Calculated properties

At the r2SCAN+rVV10 level, the etch step (*O)2SiF2 + H2O(g) + H2O(g) → (*O)SiF2(OH) + *OH + H2O(g) (H2O breaking the Si-O back bond, with a second H2O as the proton's relay; once the site has reacted with 1 HF) on OH-terminated amorphous SiO$_{2}$ (4.1 OH nm⁻²) (Si center, neighbors before reaction F (1.57 Å), F (1.58 Å), O (1.60 Å) and O (1.61 Å), scission of the 1.61 Å bond, 1.45 nm² cell) (remark: one patch of a glass that a learned potential made; one site of one small amorphous model; the surface is metastable, as it has a lower form) shows a ZPE correction to the activation energy from the adsorbed state of -0.03 eV, a zero-point vibrational energy (ZPVE) contribution to the transition state energy relative to isolated reactants of 0.15 eV, a zero-point contribution to the pre-reaction co-adsorption energy of the two molecules of 0.19 eV and a vibrational zero-point energy of the separated products relative to that of the separated reactants of 0.10 eV.